* SnGe (P63/mmc): r2SCAN energy of formation 0.03 eV/atom
* VMo4GeSi2 (I4/mcm), (101) surface, 6.5 Å film: BLYP density of states within about 0.2 eV of the Fermi level 0.812 states/eV per atom
* strontium orthostannate (Sr2SnO4) (Cmce, no. 64), Sn-site Cd (Cd_{Sn}), 1/4 substitution: r2SCAN+rVV10 substitution energy 5.69 eV
* ordered BeSn0.5Si0.5Sb1.5As0.5 (P1, no. 1): HSE06 hole mass (harmonic mean over directions) 0.170 m_e, energy of mixing from Be2SnSiAs4 and Be2SnSiSb4 in the I-4 structure 16.96 meV/atom
* RuNi (P3m1): r2SCAN+rVV10 volume 12.1 Å³/atom
* Sc3Ir2In3 (10-10) (P-62m, no. 189), 6.4 Å thick layer: BEEF-vdW (remark: doubtful: it includes the strain energy of another functional's geometry) surface energy 1.45 J/m2
* D03 triiron aluminide: TM density of states within about 0.4 eV of the Fermi level 0.954 states/eV per atom, spin polarisation near the Fermi level -33.14 %, largest spin moment on one atom 2.320 μB; vs measured: ordered moment 2.18 μB (DO3, for Fe, 300 K, Fe_II site, spin moment, corrected to perfect atomic order)
* ordered Cd0.2Zn0.8Se0.4Te0.6 (11-20) (R3m, no. 160), 8.4 Å thick layer: HISS computed smallest direct gap 2.842 eV
* ordered Ta1.5Nb1.5Pt (R32, no. 155): PET-OMAD-S (machine-learned potential) energy of formation -0.44 eV/atom
* tin disulfide (SnS2) (R-3m, no. 166): LDA computed widest gap near the Fermi level 1.210 eV, computed gap between filled and empty levels 1.210 eV; vs measured: SnS2 (P-3m1): band gap 2.28 eV (single crystal, 300 K, indirect, XPS and IPES)
* SnGeTe3 (010) (Ima2, no. 46), 12.6 Å thick layer: HSE06 computed band gap 0.00 eV
* Ru2Ni3Cu2 (11-20) (R-3m, no. 166), 5.2 Å thick layer: PBEsol surface energy 2.56 J/m2
* ordered Ta0.375Nb0.625As0.375P0.625 (Cm, no. 8), neutral P-on-As antisite (P_{As}) (site 2 of 3), 32-atom host supercell: r2SCAN density of states within about 0.4 eV of the Fermi level 0.202 states/eV per atom
* lead titanate (PbTiO3) (C2/m, no. 12), (010) surface plane, 5.7 Å thick layer: r2SCAN surface energy 0.70 J/m2
* AgGaP2S6 (C2): TASK computed smallest direct gap 2.182 eV
* La2LuScO6 (P-6m2): PBEsol energy of formation -3.51 eV/atom